| formula | system | method | remark | IR intensity per cell with the field normal to the surface [km/mol] |
|---|---|---|---|---|
| α-cristobalite SiO2(101) with 4.9 single silanols per nm² | band of the antisymmetric Si-O stretch of O bonded to two Si (one mode per cell) at the reacting site before the step O-SiMe3* + SiH(NMe2)3 → O-SiH(NMe2)2* + SiMe3(NMe2) (earlier: SiMe3(NMe2) binds at O-H and loses NMe2 as HNMe2), 1.6 nm² cell | rev-vdW-DF2 | not checked against measurements | 300 |